Benchmark for TlO3Br (R3m)

Lattice constant a: calculated: r2SCAN 6.137 Å | experiment: 6.149 Å (KBrO3 type)